Computed values

| crystal | case | method | remark | core-level F 1s binding energy (from the vacuum level of the adsorbate-free surface, calibrated to one measured line) [eV] |
|---|---|---|---|---|
| AlN(0001) slab with a mixed top termination of 75% Al–NH2 and 25% Al–NH3 | F atom (no bond to the surface; accepting 3 H bonds from N) of reacted XeF2 (split into Xe (with no bond to the surface), F (with no bond to the surface) and F (on Al)), coverage 1.00 per nm² | HSE06 ΔSCF on r2SCAN+rVV10 geometries | its lab check passed, but had no case like this; the slab has an unscreened polarization field; the slab's own field lowers the top's lines by roughly 0.55 eV against the substrate's; other products may be lower | 686.01 |